Computed values

At the r²SCAN level, LiZn12 [I4/mmm, no. 139] shows a computed VBM–CBM gap of 0.00 eV.

According to r²SCAN, Y2Ag5Al5 [Pmmm] has a shear modulus of 58 GPa and a Young's modulus E of 146 GPa.

At the r²SCAN level, Cu4Hg8PtGa3S16 [I-4, no. 82] shows a magnetic moment of 0.00 μB per atom.

At the the study of doping limits (r2SCAN+rVV10, against HSE06's band edges) level, KCuPdSe5 [P2_1/m, no. 11] shows an upper limit of the Fermi level under n-type doping, measured down from the CBM of 0.65 eV and a p-type pinning energy relative to the VBM of 0.25 eV.

At the r²SCAN level, the Y3GaO6 (110) surface [Cmc2_1, no. 36] (remark: on (110), O next to Y, H to O) shows a dissociative chemisorption energy of H2O with fragments on neighbouring sites at the r²SCAN level of -1.67 eV.

At the GGA-PBEsol level, PbMg7Hg8O16 [C2/m, no. 12] shows a shear modulus of 26 GPa and a Young's modulus E of 72 GPa.

At the r²SCAN level, the Zr5Sn3Si (10-10) surface [P6_3/mcm, no. 193] shows a specific surface energy of 1.48 J/m^2.

According to r²SCAN, the Sr3Ga3SbSi2O14 (11-21) surface [P321, no. 150] (remark: may be polar) has a specific surface energy of 1.27 J/m^2.

According to r²SCAN, t-Fe3B [I-4, no. 82] has a maximum local magnetic moment of 2.65 μB, a volume magnetization μ0M of 2.16 T, a Fermi-level spin polarization magnitude of 32 % and a ferromagnetic stabilization energy relative to the lowest competing magnetic order of 126 meV per magnetic atom. In experiments on it, the saturation magnetisation is 1.62 T (tetragonal, 298 K).

At the r2SCAN+rVV10 level, BaBe2N2 [I4/mcm] shows a magnetic moment of 0.00 μB per atom.

According to HSEsol, Cs4Sc4AsP7S28 [P1, no. 1] has a bandgap calculated with spin–orbit coupling (SOC) of 2.97 eV, a mass density of 2.71 g/cm^3 and an energy above the lowest-energy combination of other phases of 5 meV per atom.

According to r²SCAN, BaNi2Al3 [P6/mmm, no. 191] has a magnetic moment of 0.00 μB per atom.

According to HSE06, of the electrons alone, at long wavelengths, Nd2O2(O2) [C2/m, no. 12] has a birefringence δ of 0.065 and an index of refraction of 1.945.

At the r²SCAN level, the Cu2HgSnTe4 (102) surface [I-42m, no. 121] shows a work function of 5.11 eV.

According to r2SCAN+rVV10, the AgAl5O8 (100) surface [F-43m, no. 216] (remark: may be polar) has a specific surface energy of 1.13 J/m^2.

According to GGA-PBEsol, cubic SrVO3 [Pm-3m] has a compression modulus of 201 GPa.